Relaxed structures from a DFT study of the etch step HCl(g) → Cl (on 1 W) + H (on 1 W) (HCl splitting its H-Cl bond, starting over W and N) on bare tetragonal W2N(001), of the β-Mo2N type

They can include metastable forms and reference structures, such as a clean host or a free molecule. Learned potentials proposed many of the starting structures, and made any amorphous part.

A slab (ClHN32W64, net moment 0.2 μB), relaxed in r2SCAN+rVV10 with the first 48 atoms held:
98
Lattice="12.1025 0 0 0 12.1025 0 0 0 22.5" pbc="T T F"
W 3.026 0 6
W 9.077 0 6
W 0 3.026 6
W 6.051 3.026 6
W 3.026 6.051 6
W 9.077 6.051 6
W 0 9.077 6
W 6.051 9.077 6
N 4.538 1.513 6.143
N 10.59 1.513 6.143
N 1.513 4.538 6.143
N 7.564 4.538 6.143
N 4.538 7.564 6.143
N 10.59 7.564 6.143
N 1.513 10.59 6.143
N 7.564 10.59 6.143
W 0 0 6.286
W 6.051 0 6.286
W 3.026 3.026 6.286
W 9.077 3.026 6.286
W 0 6.051 6.286
W 6.051 6.051 6.286
W 3.026 9.077 6.286
W 9.077 9.077 6.286
W 1.513 1.513 7.96
W 7.564 1.513 7.96
W 4.538 4.538 7.96
W 10.59 4.538 7.96
W 1.513 7.564 7.96
W 7.564 7.564 7.96
W 4.538 10.59 7.96
W 10.59 10.59 7.96
N 3.026 0 8.103
N 9.077 0 8.103
N 0 3.026 8.103
N 6.051 3.026 8.103
N 3.026 6.051 8.103
N 9.077 6.051 8.103
N 0 9.077 8.103
N 6.051 9.077 8.103
W 4.538 1.513 8.246
W 10.59 1.513 8.246
W 1.513 4.538 8.246
W 7.564 4.538 8.246
W 4.538 7.564 8.246
W 10.59 7.564 8.246
W 1.513 10.59 8.246
W 7.564 10.59 8.246
N 1.519 1.508 10.072
N 7.56 1.511 10.064
W 3.014 3.028 10.11
W 9.069 3.021 10.147
N 4.542 4.541 10.069
N 10.585 4.535 10.081
W 12.095 6.05 10.137
W 6.047 6.061 10.146
N 1.52 7.571 10.077
N 7.56 7.568 10.078
W 3.046 9.098 10.14
W 9.069 9.079 10.141
N 4.547 10.604 10.05
N 10.593 10.591 10.077
W 0.009 12.101 10.142
W 6.049 12.095 10.054
W 0.005 3.032 10.339
W 6.064 3.035 10.332
W 3.022 6.048 10.337
W 9.078 6.051 10.342
W 0.006 9.077 10.338
W 9.074 12.092 10.336
W 6.036 9.082 10.362
W 3.028 12.073 10.361
W 4.571 1.522 11.997
W 10.607 1.506 11.969
W 1.519 4.532 11.973
W 7.564 4.557 11.965
W 4.524 7.526 11.968
W 10.585 7.571 11.974
W 1.482 10.574 11.969
W 7.571 10.632 11.959
W 1.493 1.516 12.076
W 7.639 1.541 12.07
W 4.535 4.532 12.071
W 10.595 4.538 12.084
W 1.482 7.529 12.079
W 7.583 7.544 12.083
W 10.584 10.579 12.084
W 4.511 10.483 12.161
N 6.059 12.1 12.18
N 3 3.039 12.298
N 2.971 9.026 12.326
N 9.098 3.045 12.374
N 6.046 6.047 12.37
N 12.083 6.043 12.362
N 9.067 9.078 12.356
N 12.099 12.095 12.363
H 4.61 1.523 13.725
Cl 4.902 10.263 14.472

A slab (ClHN32W64, net moment 0.1 μB), relaxed in r2SCAN+rVV10 with the first 48 atoms held:
98
Lattice="12.1025 0 0 0 12.1025 0 0 0 22.5" pbc="T T F"
W 3.026 0 6
W 9.077 0 6
W 0 3.026 6
W 6.051 3.026 6
W 3.026 6.051 6
W 9.077 6.051 6
W 0 9.077 6
W 6.051 9.077 6
N 4.538 1.513 6.143
N 10.59 1.513 6.143
N 1.513 4.538 6.143
N 7.564 4.538 6.143
N 4.538 7.564 6.143
N 10.59 7.564 6.143
N 1.513 10.59 6.143
N 7.564 10.59 6.143
W 0 0 6.286
W 6.051 0 6.286
W 3.026 3.026 6.286
W 9.077 3.026 6.286
W 0 6.051 6.286
W 6.051 6.051 6.286
W 3.026 9.077 6.286
W 9.077 9.077 6.286
W 1.513 1.513 7.96
W 7.564 1.513 7.96
W 4.538 4.538 7.96
W 10.59 4.538 7.96
W 1.513 7.564 7.96
W 7.564 7.564 7.96
W 4.538 10.59 7.96
W 10.59 10.59 7.96
N 3.026 0 8.103
N 9.077 0 8.103
N 0 3.026 8.103
N 6.051 3.026 8.103
N 3.026 6.051 8.103
N 9.077 6.051 8.103
N 0 9.077 8.103
N 6.051 9.077 8.103
W 4.538 1.513 8.246
W 10.59 1.513 8.246
W 1.513 4.538 8.246
W 7.564 4.538 8.246
W 4.538 7.564 8.246
W 10.59 7.564 8.246
W 1.513 10.59 8.246
W 7.564 10.59 8.246
N 4.535 10.6 10.02
W 6.027 12.081 10
N 1.517 1.506 10.081
N 7.545 1.492 10.082
N 4.538 4.537 10.07
N 10.577 4.53 10.085
W 0 6.05 10.134
W 6.056 6.057 10.138
N 1.515 7.573 10.081
N 7.559 7.569 10.075
W 9.083 9.074 10.138
N 10.593 10.591 10.075
W 0.011 12.099 10.141
W 3.031 3 10.152
W 9.065 3.001 10.17
W 3.051 9.108 10.16
W 9.071 0.02 10.345
W 6.043 3.027 10.34
W 12.098 3.03 10.344
W 3.021 6.05 10.331
W 9.079 6.06 10.339
W 0.005 9.085 10.343
W 6.03 9.091 10.35
W 3.023 12.078 10.376
W 7.564 4.595 11.95
W 7.557 10.604 11.947
W 4.651 1.533 11.987
W 10.611 1.508 11.984
W 1.509 4.546 11.972
W 4.537 7.542 11.972
W 10.596 7.56 11.97
W 1.488 10.589 11.986
W 1.501 1.544 12.087
W 7.589 1.643 12.126
W 4.489 4.559 12.069
W 10.591 4.558 12.087
W 1.501 7.548 12.08
W 7.562 7.602 12.076
W 10.552 10.602 12.08
N 6.068 12.046 12.085
W 4.463 10.494 12.177
N 3.026 3.025 12.356
N 9.121 3.076 12.394
N 0.001 6.053 12.364
N 6.047 6.053 12.353
N 2.975 9.023 12.381
N 9.086 9.072 12.359
N 0.001 12.097 12.356
H 4.552 10.582 13.914
Cl 6.096 1.972 14.131
